DFT results

Calculations on GeO₂ (Pbcn) (element: Ge) with harmonic phonons in HSE06 (as a correction to r²SCAN's) yield a per-axis RMS thermal displacement of Ge atoms at 0 K from HSE06 of 0.0314 Å and a per-axis RMS thermal displacement of Ge atoms at 298 K from HSE06 of 0.049 Å.
With r²SCAN+rVV10, we obtain for the (221) surface of SnPo (Fm-3m) a specific surface energy of 0.43 J/m^2.
Calculations on AgSbTe2 (P-421m) (temperature: 300) with Boltzmann equation in PET-MAD, on a structure that the potential relaxed and DFT didn't yield an average lattice thermal conductivity at 300 K from the Boltzmann transport equation with a machine-learned potential of 0.84 W/m·K, a MLIP-BTE lattice thermal conductivity κL in the best-conducting direction at 300 K of 1.04 W/m·K, a Boltzmann-transport lattice thermal conductivity κl along the poorest-conducting direction at 300 K from a machine-learned force field of 0.44 W/m·K, a highest-to-lowest directional ratio of lattice thermal conductivity κl at 300 K obtained by solving the BTE with a machine learning potential (MLP) of 2.35, an orientation-averaged phonon thermal conductivity at 300 K excluding phonon-isotope scattering (BTE with MLIP force constants) of 0.84 W/m·K and an average phonon broadening relative to mode frequency at 300 K from the BTE with a machine-learning force field of 6.07 %. When AgSbTe2 (Fm-3m) is measured, the thermal conductivity is 0.006 W/(cm K) (298 K, lattice part).
With linear response in r²SCAN, we obtain for Nb₄C₃Cl₂ (P3̄m1) (spin-orbit: if heavy) a total EPC strength of 0.69.